DFT results

HSE06 gives Sn2ZnCdN4 (Pmn2_1) a theoretical least direct gap of 0.88 eV and a theoretical band gap with spin-orbit coupling of 0.88 eV.
r²SCAN gives the Mo2Hf3Si4 (010) surface (P2_12_12_1) a surface energy of 1.90 J/m2.
HSE06 gives TaSbO5 (P2_1/c) a theoretical band gap of 4.55 eV.
revTPSS predicts that ZnIr2Y2 (Immm) has a volume of 19.6 Å³/atom.
HSE06 gives Sr3Ga3Sn2TaO14 (P321) a volume of 14.3 Å³/atom.
r2SCAN+U gives Ni24Mg11SrO36 (Cmmm) an energy of formation of -1.82 eV/atom.
r²SCAN predicts that Nb3ScS6 (P6_322) has a volume of 18.9 Å³/atom.
BEEF-vdW against the same mixture relaxed again predicts that Cu2BaTe2 (Pnma) (compare: mixture) has an energy in BEEF-vdW above the mixture of its competing phases of 28 meV per atom.
derived from HSE06, and from the study of self-trapping (r2SCAN+rVV10, with the carrier's self-interaction removed), with any spin-orbit correction predicts that Sm3Sc(HO2)(SeO4)4(OH)3·4H2O (P1) (remark: 4f levels left out) has a theoretical band gap, with any spin-orbit shift, less the depth of the self-trapped hole's level of 1.54 eV.
r²SCAN predicts that SrLaSiO3N (Pnma) has a density of 5.35 g/cm³, an energy above competing phases of 24 meV/atom and a cohesive energy of 6.29 eV/atom.
r2SCAN+rVV10 gives LaCsO2 (R-3m) a volume of 20.9 Å³/atom.
r²SCAN gives BeSrSi (P6_3/mmc) an energy of formation of -0.33 eV/atom.
r2SCAN+rVV10 gives Co2Te2BrCl (Pmm2) a largest atomic moment of 0.51 μB, a magnetisation of 0.00 T, a size of the spin polarisation at Fermi level of 0.00 % and a lead of parallel spins over the best other order of -11 meV per magnetic atom.
r²SCAN predicts that IrRbO3 (P6_3/mmc) has a density of 7.06 g/cm³, an energy above competing phases of 23 meV/atom and a cohesive energy of 4.43 eV/atom.
optB86b-vdW gives BaTl2Te2 (R-3m) a net moment of 0.00 μB/atom.
r2SCAN+rVV10 gives Au (P-3m1) a density of 17.57 g/cm³, an energy above competing phases of 106 meV/atom, a cohesive energy of 3.71 eV/atom and a states at Fermi level of 0.29 per eV per atom. In experiments on Au (Fm-3m), the density is 19.32 g/cm³ (cast) and the cohesive energy is 3.81 eV per atom (0 K).
r²SCAN predicts that the brown phase CuNd2BaO5 (101) surface has a surface energy of 1.10 J/m2.
r2SCAN+rVV10 gives GaBH4 (F-43m) a net moment of 0.00 μB/atom.
an optimally tuned hybrid (PBE-based) predicts that V2MgRb2Cs4PoO8 (P-3m1) has a tuned share of exact exchange at short range of 46.4 % and a spread of the Wannier function that it's tuned on of 4.26 Å².
RPBE predicts that the (10-116) surface of SrLa2Y5NiBi6S2 (R3m) has an adsorption energy of whole H2 in RPBE of -0.34 eV.
HSE06 gives ZnBaS2 (C2/c) a theoretical least direct gap of 3.58 eV and a theoretical band gap with spin-orbit coupling of 3.37 eV.
r2SCAN+U, with faces that a learned potential relaxed and DFT didn't predicts that NiO(OH)2 (P212121) has a formation energy of a 5 nm particle, from slabs that a learned potential relaxed and DFT didn't of -0.803 eV per atom.
r2SCANh predicts that W7TaAlCa7Sr16O48 (P1) has a volume of 13.5 Å³/atom.
r2SCAN+U ΔSCF, scaled to measurement gives LiCaAlN2 (Pmc21) an estimated energy of Ce³⁺'s lowest 4f-5d absorption of 2.12 eV.
HSE06 predicts that CeBaO3 (Imma) has a theoretical band gap of 4.12 eV. In experiments on CeBaO3 (perovskite, Pnma), the band gap is 3.2 eV.
HSE06 gives Ba2(PO4)I (Pbca) a theoretical least direct gap of 5.52 eV.
r2SCAN+rVV10 gives Sn3Sb2Te3 (Pmn2_1) a net moment of 0.00 μB/atom.
r2SCAN+rVV10 gives PbO2 (P-3m1) an energy of formation of -0.87 eV/atom. In experiments on PbO2 (P42/mnm), the formation enthalpy is -274.47 kJ/mol (298 K).
r2SCAN+rVV10 predicts that TcReTlO8 (P-1) has a density of 5.66 g/cm³, an energy above competing phases of 29 meV/atom and a cohesive energy of 5.07 eV/atom.
r²SCAN gives RuAl2 (P6222) an energy of formation of -0.75 eV/atom.
r2SCAN+rVV10 gives the In26MoLiP26 (110) surface (F-43m) an ionization energy of 5.24 eV.
RPBE gives TaHf6ScGe16 (C2) (remark: −0.13 eV and −0.34 eV on other faces) an adsorption energy of H by RPBE of -0.13 eV.